DFT results

orthorhombic YAlO3 (100)/monoclinic InNbO4 (110) interface | r2SCAN+rVV10 | interface separation energy 2.26 J/m^2 | d_min (film–substrate) 1.86 angstrom | interfacial dipole energy -0.142 eV
cubic SrZrO3 (100)/cubic Si (110) interface, coincidence cell 2 | r2SCAN+rVV10 | interface separation energy 1.19 J/m^2 | d_min (film–substrate) 1.72 angstrom | interfacial dipole energy -4.21 eV
face-centered cubic Ag (100)/tetragonal SnO2 (110) interface | r2SCAN+rVV10 (remark: this method failed a lab check: work of separation) | interface separation energy 1.30 J/m^2
fcc Co (110)/D8m W5Si3 (110) interface | r2SCAN+rVV10 | interface separation energy 5.30 J/m^2 | d_min (film–substrate) 2.23 angstrom | contact potential difference -0.0700 eV
face-centered cubic Pb (111)/MAX-phase V2GaC (0001) interface, coincidence cell 2 | r2SCAN+rVV10 | interface separation energy 2.79 J/m^2 | d_min (film–substrate) 2.71 angstrom | contact potential difference -0.955 eV
tetragonal CuAlSe2 (110)/cubic Ge (110) interface | r2SCAN+rVV10 | interface separation energy 1.52 J/m^2 | d_min (film–substrate) 2.31 angstrom | interfacial dipole energy -0.0158 eV
trigonal Si3N4 (10-10)/orthorhombic LaFeO3 (001) interface, coincidence cell 2 | r2SCAN+rVV10 | interface separation energy 3.54 J/m^2 | d_min (film–substrate) 1.66 angstrom | interfacial dipole energy 3.19 eV
TiSi2 (001) (Fddd)/orthorhombic Sb2Se3 (100) interface | r2SCAN+rVV10 (remark: this method failed a lab check: work of separation) | interface separation energy 1.07 J/m^2
α-Al (111)/monoclinic Ir4Si5 (001) interface, coincidence cell 4 | r2SCAN+rVV10 | interface separation energy 2.78 J/m^2 | d_min (film–substrate) 2.46 angstrom | contact potential difference -0.804 eV
cubic CsF (100)/tetragonal Ba2ZrO4 (001) interface | r2SCAN+rVV10 | interface separation energy 0.800 J/m^2 | d_min (film–substrate) 2.72 angstrom | interfacial dipole energy -0.749 eV
Ag (111)/ζ-Fe2N-type Mo2C (111) interface | r2SCAN+rVV10 | work of interfacial separation per unit area 2.37 J/m^2 | interfacial work of adhesion (bounded above by 2γ of the metal) 2.37 J/m^2 | Young contact angle θY 23.7 degrees | interface distance d_int 1.68 angstrom
bct In (110)/orthorhombic FeAl3Si2 (001) interface | r2SCAN+rVV10 | interface separation energy 1.79 J/m^2 | d_min (film–substrate) 2.72 angstrom | contact potential difference -0.590 eV